Simulation summary

We ran PBE0-D3(BJ)/SMD//B3LYP-D4 on In–Sb bond cleavage in In(OH)2(H2O)-SbH2 (a cluster model of InSb) by HCl in aqueous solution (explicit solvation by 3 further H2O, 1 mol/L etchant with its constituents already together, a pathway other than the lowest identified, initiated by coordination of the new group to the metal) (remark: this method missed its lab check; the vibrations don't confirm a saddle; the metal has fewer neighbors than in many solids, so may react far more easily than its film; the metal may hold too few waters; ωB97M-V's barriers on metals are below measured ones) and found that its effective activation Gibbs energy at 25 °C (maximum rise above the lowest preceding minimum, reactants included) is 136.4 kJ mol⁻¹.

We ran HSE on wurtzite GaN co-doped with Be (25% of cation sites) and Sn (25% of cation sites) (relaxed lattice parameters and positions (zero stress), one Ga24Be12Sn12N48 SQS, no configurational averaging) (remark: not checked against measurements) and found that its static relative permittivity ε_r normal to c at constant strain is 11.09 and its static dielectric tensor component ε_33 at fixed strain is 12.32.

When the band of the rock of CH3 bonded to Si (the highest in wavenumber of 3 such; 3 modes per cell) at the reacting site after the step O-H* + SiMe3(NMe2) → O-SiMe3* + HNMe2 on hydroxylated bixbyite In2O3(111), with 3.4 bridging OH per nm² (1.8 nm² cell) is calculated with GGA-PBEsol (remark: such values missed their lab check in r2SCAN+rVV10; the product may have lower forms), the intensity-weighted average harmonic wavenumber is 820 cm⁻¹.

When Mo(CO)6 adsorbed on a full inhibitor layer of bis(dimethylamino)dimethylsilane (bound by SiMe2(NMe2)2 + H* → SiC4H12N* + C2H7N; 2.1 per nm²) on amorphous SiO2 with 4.1 OH per nm² (1.45 nm² cell) is calculated with optB88-vdW//r2SCAN+rVV10 (remark: not checked against measurements; one patch of a glass that a learned potential made; the slab has a lower form), the energy of molecular adsorption, with negative values meaning bound is -0.76 eV.

When the gas-phase dissociation CrO2HEt⁺ (rearranged) → CrO2H + C2H5⁺ is calculated with ωB97M-V//ωB97X-D3(BJ) (remark: not checked against measurements; unsure, as CCSD(T) disagrees; the double hybrid and the other functionals disagree), the dissociation energy at 0 K is 3.48 eV.

We ran PBE0-D3(BJ) on the gas-phase reaction Ta(OMe)5 + SiH4 → TaH(OMe)4 + SiH3(OMe) and found that its imaginary frequency of the transition state (absolute value) is 182 cm⁻¹, its length of the Si-H bond being cleaved at the first-order saddle point is 1.612 Å, its length of the Ta-O bond being cleaved at the first-order saddle point is 2.122 Å, its R_TS(Ta-H) for bond formation is 2.011 Å and its R_TS(O-Si) for bond formation is 1.883 Å.

When the reaction Hf(NMe2)4 → Hf(NMe2)3* + NMe2* (with further changes of bonds; Hf(NMe2)4 = tetrakis(dimethylamido)hafnium) on hydroxylated m-HfO2(-111) (2.3 terminal OH/nm², 2.3 bridging OH/nm²) (surface cell area 1.31 nm²) is calculated with r2SCAN+rVV10 (remark: not checked against measurements; other bonds change too), the reaction energy from the separated reactants to the adsorbed products, with the surface annealed is -4.46 eV.

We ran r2SCAN with semicore states on an O atom (bonded to 2 Ga and 1 Zn at 1.82 to 1.94 Å) in a-InGaZnO (In:Ga:Zn = 1:4:1) (quenched, defect-free, sample ID 1) (remark: such values missed their lab check; a learned potential made the glass) and found that its NQCC C_Q for ¹⁷O is 5.70 MHz.

When monoclinic HfO2, space group P21/c, doped with strontium (3.12% of cation sites) and containing 1.56% compensating oxygen vacancies (lattice-matched to the polar phase's (001) plane under +2% biaxial strain, own minimum-energy orientation, cation disorder from a single Hf31SrO63 SQS) is calculated with r2SCAN+rVV10, the Z*(Sr), mean is 2.68 e, the Z*(Hf), mean is 5.11 e and the Z*(O), mean is -2.56 e.

When the reaction CH2* → CH* + H* on Al/Ni-terminated NiAl(110) is calculated with optB88-vdW//rev-vdW-DF2 (remark: the same calculation in rev-vdW-DF2 missed its lab check), the transition-state energy relative to the adsorbed reactant is 0.34 eV.

We ran r2SCAN+rVV10 on thiophene adsorbed on bare Ru(0001) (1.01 nm² cell) and found that its energy of molecular adsorption, with negative values meaning bound is -2.95 eV.

When the gas-phase reaction ZnMe(NHtBu) → ZnMe(NH2) + Me2C=CH2 is calculated with CCSD(T)//PBE0-D3(BJ) (remark: not checked against measurements), the ΔH‡ (298 K), one step is 269.6 kJ mol⁻¹.

We ran ωB97X-D3(BJ) on the gas-phase protolysis MoF6 + N2H4 → Mo(NH2NH)F5 + HF and found that its d(Mo-F) for the reacting bond of reactant 1 is 1.82 Å, its BO_Mayer(Mo–F) of the reacting bond in reactant 1 is 0.97, its Hirshfeld partial charge on the Mo atom of the first reactant is 1.15 e, its reacting H-N bond distance in reactant 2 is 1.02 Å and its H–N Mayer bond order in the second reactant (reacting bond) is 0.99.

When Hf on Al's site at the intrinsic stacking fault on (111) in Al [Fm-3m] is calculated with r2SCAN (VASP), the V_rel (far from the fault) is 7.4 Å³.

We ran r2SCAN+rVV10//rev-vdW-DF2 on cubic cobalt monosilicide(201) [P213, no. 198] (outer planes as cut: Si/Si/Si/Si at depths of 0.0/0.3/0.6/0.9 Å) (remark: not checked against measurements) and found that its WF is 4.80 eV. Experimentally, CoSi (P213) has a work function of 4.87 eV (polycrystal).

We ran r²SCAN on an interstitial oxygen atom in zinc-blende Ge0.5Si0.5 (ordered structure, neutral charge state) (remark: rough, as an atom is too loosely held to be harmonic) and found that its spring constant for stretching between oxygen and the closest silicon atom is 29.5 eV/Å², its spring constant for stretching between oxygen and the closest germanium atom is 19.4 eV/Å², its O–Ge stretching force constant for the 2nd nearest Ge atom is 1.4 eV/Å² and its O–Si stretching force constant for the 2nd to 3rd nearest Si atoms is 1.1 eV/Å².

When interstitial N in C [Fd-3m] (charge +1, no free-carrier scattering, 1e20 defects/cm³) is calculated with PBEsol (partly with r2SCAN force constants) + T-matrix and Boltzmann transport (remark: the same calculation in r2SCAN missed its lab check on dopants that give free carriers; from a small supercell, whose images affect the defect strongly; the force constants are rough), the relative decrease in lattice thermal conductivity κ_L at 300 K is 71 % and the Δ(1/κ) at 300 K is 1.1 m K/kW.

We ran LC-ωPBE-D3(BJ)/SMD//B3LYP-D4 on the aqueous cleavage of the Si-Si bond of Si(OH)-Si across the dimer of a nine-atom cage cut from Si(100) and capped with H (a cluster model of silicon) by HF (3 additional explicit H₂O, etchant at 1 mol L⁻¹, associative reaction path) (remark: this method missed its lab check) and found that its effective activation Gibbs energy at 25 °C (maximum rise above the lowest preceding minimum, reactants included) is 77.4 kJ mol⁻¹ and its decadic logarithm of the Eyring–Polanyi rate per bond in s⁻¹ at 25 °C with etchant at 1 mol dm⁻³ is -0.8.

When a Zn atom (bonded to 4 O; 3.65 Å from the defect) at interstitial H (charge -1; as H on metal; nearest metals Zn at 1.7 Å, Zn at 1.7 Å, In at 2.8 Å, Ga at 3.0 Å and Zn at 3.4 Å) in a-InGaZnO (In:Ga:Zn = 1:1:4) is calculated with r²SCAN (remark: such values missed their lab check; a learned potential made the glass; usually not the lowest form at this charge; the sign means little, as η is near 1), the zinc-67 quadrupolar coupling C_Q is -15.7 MHz and the asymmetry parameter of the nuclear quadrupole interaction is 0.98.

When Ta-doped 2H-WSe2 (P63/mmc) with 3.12% of W sites substituted (5.0×10²⁰ cm⁻³) (ordered uncharged dopants in a bulk layered crystal, r2SCAN+rVV10-optimized lattice of the undoped material, spin-orbit effects ignored) is calculated with LAK on r2SCAN+rVV10 geometries (remark: not checked against measurements), the free-hole density normalized to the dopant density (p/N_dop) is 1.

When the band of the umbrella of CH3 bonded to C (one mode per cell) at the reacting site after the step EtSH → SEt* + H* (EtSH dissociates at a bond to H) on bare molybdenum (110) substrate (1.1 nm² surface cell) is calculated with r2SCAN+rVV10 (remark: not checked against measurements; the product may have lower forms), the infrared intensity I_⊥ (per cell, field perpendicular to the surface plane) is 0.0 km/mol.

We ran harmonic transition-state theory on r2SCAN+rVV10//rev-vdW-DF2 on RuO(OH)* dissociation to RuO2* + H* over the Ru/Si-terminated CsCl-type RuSi(110) slab (remark: the same calculation in rev-vdW-DF2 missed its lab check on barriers) and found that its 200 °C forward rate constant, log10(k/s⁻¹) is 0.2, its 300 °C forward rate constant, log10(k/s⁻¹) is 2.4 and its 400 °C forward rate constant, log10(k/s⁻¹) is 4.0.

We ran binary-encounter-Bethe (BEB) theory on Hartree-Fock orbitals with an ωB97M-V threshold on gaseous ZrCl (name: zirconium monochloride) (remark: not checked against measurements; Hartree-Fock's electronic state may differ from DFT's; a ground state's spin is unsure) and found that its electron-impact ionisation rate coefficient for Maxwellian electrons at kT = 2 eV is 1.5e-15 m³/s, its electron-impact ionisation rate coefficient for Maxwellian electrons at kT = 3 eV is 6.8e-15 m³/s, its electron-impact ionisation rate coefficient for Maxwellian electrons at kT = 5 eV is 2.8e-14 m³/s and its electron-impact ionisation rate coefficient for Maxwellian electrons at kT = 10 eV is 9.7e-14 m³/s.

When *CH3F → *CH3 + *F on CoSi2(111) (Si-terminated) is calculated with RPBE//rev-vdW-DF2 (remark: only an estimate, as no saddle converged), the transition-state energy relative to the adsorbed reactant is 0.54 eV and the transition-state energy relative to the gas-phase reactant is 0.62 eV.

When (001)-oriented polar orthorhombic HfO2 (space group Pca2_1) between short-circuited titanium-terminated TiN(111) electrodes (4 cation monolayers, rocksalt TiN epitaxially strained to the ferroelectric, atomically sharp interfaces, monodomain, P referenced to the Fm-3m fluorite phase) is calculated with r2SCAN+rVV10 (remark: not checked against measurements), the mean bulk cation–anion polar displacement along the out-of-plane direction is 0.29 Å.

We ran ωB97M-V//ωB97X-D3(BJ) on gaseous CoCl(OMe2) (name: chloro(dimethyl ether)cobalt) (remark: not checked against measurements) and found that its AIE is 7.20 eV.

When CNH2* → NH2* + C* on Si-terminated tetragonal MoSi2(112) is calculated with RPBE//rev-vdW-DF2, the transition-state energy relative to the adsorbed reactant is 1.18 eV.

When the gas-phase reaction MoOF4 + H2 → Mo(O)HF3 + HF is calculated with CCSD(T)//PBE0-D3(BJ) (remark: not checked against measurements), the ΔH(298 K) of reaction is 93.7 kJ mol⁻¹.

When Si on Hf's site in a stack of amorphous HfO2 and amorphous SiO2 between TiN(001) electrodes with 1.7 more O per nm² (3.4 Å from the electrode's outer plane at interface 1 (with the amorphous HfO2), in the amorphous HfO2, at a site bonded to 1 N + 6 O, 8.6×10¹³ per cm²) is calculated with r²SCAN (remark: one site in one model; not checked against measurements), the defect formation energy at the Fermi level of the electrode, relative to Si and hcp Hf is 3.17 eV.

When the abstraction reaction ZrCl4 + SiH3 → ZrCl3 + SiH3Cl in the gas phase is calculated with transition-state theory with Eckart tunneling on ωB97M-V//ωB97X-D3(BJ) (remark: not checked against measurements), the high-pressure-limit log₁₀(reaction efficiency per collision) at 100 °C is -5.4, the high-pressure-limit log₁₀(reaction efficiency per collision) at 200 °C is -4.9, the high-pressure-limit log₁₀(reaction efficiency per collision) at 300 °C is -4.6 and the high-pressure-limit log₁₀(reaction efficiency per collision) at 400 °C is -4.4.

When the gas-phase reaction RuCpCl(CO)2 → RuCp(CO)2 + Cl is calculated with ωB97M-V//PBE0-D3(BJ) (remark: not checked against measurements), the ΔH_diss(298 K) of the bond is 328.2 kJ mol⁻¹, the reaction Gibbs energy, Δ_rG, at T = 298 K and p = 1 bar is 287 kJ mol⁻¹, the reaction Gibbs energy, Δ_rG, at T = 500 K and p = 1 bar is 258 kJ mol⁻¹ and the reaction Gibbs energy, Δ_rG, at T = 700 K and p = 1 bar is 229 kJ mol⁻¹.

When the water-solvated [Ti(C6H5O7)(OH)(H2O)2] complex (distorted octahedral, singlet, ligand bound by 1 alcohol O and 2 carboxyl O, protonated at carboxyl O; ligand, in any protonation state: citrate) is calculated with B3LYP-D4/C-PCM with no outer waters, the length of the O–H bond to the most positive H atom is 0.971 Å, the vibrational zero-point energy is 475.4 kJ mol⁻¹ and the coordination number of Ti is 6.